DFT results

LaLuSeS (Cm) by r2SCAN+SOC -> density of states within about 0.4 eV of the Fermi level 0.422 states/eV per atom
Zn3GaN4 (P-43m) by BEEF-vdW -> density of states within about 0.4 eV of the Fermi level 0.659 states/eV per atom, shear modulus (Hill average) 41.70 GPa, Young's modulus (Hill average) 113.0 GPa, highest zone-centre vibration of the computed cell 583.1 cm⁻¹, energy of mixing from ZnN and GaN in the F-43m structure 3.572 meV/atom, Poisson's ratio (Hill average) 0.355
WPtMo2S8 (P-6m2) by LDA (VWN) -> density of states within about 0.4 eV of the Fermi level 0.241 states/eV per atom
Ba2Rh4Ga2AsP (Amm2) by GGA-PBEsol -> density of states within about 0.4 eV of the Fermi level 0.336 states/eV per atom, shear modulus (Hill average) 45.47 GPa, Young's modulus (Hill average) 112.8 GPa, highest zone-centre vibration of the computed cell 364.7 cm⁻¹, energy of mixing from BaRh2GaAs and BaRh2GaP in the I4mm structure 1.562 meV/atom, Poisson's ratio (Hill average) 0.240
V5Co (P2/m) by HSEsol -> density of states within about 0.4 eV of the Fermi level 0.623 states/eV per atom
PdSi2 (Fm-3m) by r2SCAN+rVV10 -> density of states within about 0.4 eV of the Fermi level 0.271 states/eV per atom
NiMnCr4Se8 (F-43m) by GGA-PBEsol (remark: doubtful) -> density of states within about 0.4 eV of the Fermi level 0.397 states/eV per atom, spin polarisation near the Fermi level 61.68 %, largest spin moment on one atom 3.847 μB
Fe8Co2SnSi (I4/mmm) by GGA-PBEsol -> density of states within about 0.4 eV of the Fermi level 0.832 states/eV per atom, spin polarisation near the Fermi level 0.15 %, shear modulus (Hill average) 88.95 GPa, Young's modulus (Hill average) 234.4 GPa, elastic constant C11 344.9 GPa, elastic constant C12 105.9 GPa
LiAu (P4/nmm), 4 + 4 superlattice by r²SCAN -> density of states within about 0.4 eV of the Fermi level 0.298 states/eV per atom
SnZr3STe7 (P3m1), -2.4% biaxial strain in the (0001) plane by optB88-vdW -> density of states within about 0.4 eV of the Fermi level 0.370 states/eV per atom
LiScPt (P21/m) by GGA-PBEsol -> density of states within about 0.4 eV of the Fermi level 0.588 states/eV per atom, highest zone-centre vibration of the computed cell 507.7 cm⁻¹
Co4CuAgAl2 (Cmmm) by PBEsol+SOC -> density of states within about 0.4 eV of the Fermi level 1.290 states/eV per atom, largest spin moment on one atom 1.117 μB, largest orbital moment on one atom, in size 0.089 μB
Zr2ZnAgIn2 (P-6m2) by GGA-PBEsol -> density of states within about 0.4 eV of the Fermi level 0.559 states/eV per atom, highest zone-centre vibration of the computed cell 218.1 cm⁻¹
Zr3RuPt2 (P4/mmm) by HSE -> density of states within about 0.4 eV of the Fermi level 0.510 states/eV per atom, highest zone-centre vibration of the computed cell 234.1 cm⁻¹
Na2Ni3 (C2/m) by HISS -> density of states within about 0.4 eV of the Fermi level 0.254 states/eV per atom, spin polarisation near the Fermi level -7.14 %, largest spin moment on one atom 0.945 μB
Ti2TaNbGe4As4 (I4mm) by TM -> density of states within about 0.4 eV of the Fermi level 0.287 states/eV per atom, energy of mixing from TiNbGe2As2 and TiTaGe2As2 in the P4mm structure -0.338 meV/atom